When AlB2N3 [Cm] is calculated with PBE, the lattice parameter a is 13.08 Å, the b lattice parameter is 2.695 Å, the unit-cell edge length c is 7.430 Å, the crystal density is 2.671 g/cm³, the average nearest-neighbor distance ⟨dNN⟩ is 1.544 Å and the cell angle beta (conventional cell) is 120.6 degrees.
When a two-dimensional (2D) nanosheet of orthorhombic ordered WSe1.5Te0.5 [Pmc2_1] (thickness 1 layer) is calculated with PBE+D3(BJ), the average nearest-neighbor distance ⟨dNN⟩ is 2.569 Å, the out-of-plane distance between the outermost atoms is 3.585 Å, the lattice parameter a is 3.342 Å and the b lattice parameter is 5.774 Å.
When a two-dimensional (2D) nanosheet of monoclinic TiSnS2Se2 [Pm] (thickness 1 layer) is calculated with PBE+D3(BJ), the E_f is -0.70 eV per atom.
When triclinic Na3LiB4O8 [P1] is calculated with PBEsol, the calculated band gap is 4.40 eV.
We ran HSE06@PBE on the monoclinic Ga2AlAs3(010) surface [Cm] (18.1 Å slab) and found that its conduction band minimum below the vacuum level is 3.88 eV.
When trigonal TaW3Se4Te4 [P3m1] is calculated with LDA, the DOS near EF (about ±0.4 eV) is 0.234 states/eV per atom.
We ran PBEsol+D3(BJ) on the monoclinic ordered Ge0.5Si0.5O2(001) surface [P2_1] (21.4 Å slab) (remark: doubtful: it includes the strain energy of another functional's geometry) and found that its E_surf is 1.67 J/m2.
We ran PBEsol on monoclinic Cs4Bi2AsCl3 [Cm] and found that its volume is 46.1 Å³ per atom.
We ran PBE on Mg3ZnSe4 [P-43m] and found that its calculated band gap is 2.08 eV.
When the orthorhombic TiNbSi4(110) surface [F222] (6.3 Å slab) is calculated with r2SCAN+rVV10, the DOS near EF (about ±0.2 eV) is 0.571 states/eV per atom.
We ran PBEsol on trigonal PdCrSb2 [P-3m1] and found that its lowest q = 0 optical phonon frequency ν_opt (minus sign if imaginary) is 123.8 cm-1.
We ran PBEsol on the rocksalt RbCl(001) surface (9.8 Å slab) and found that its calculated band gap is 4.80 eV. When bulk RbCl (NaCl type, Fm-3m) is measured, the band gap is 8.2 eV.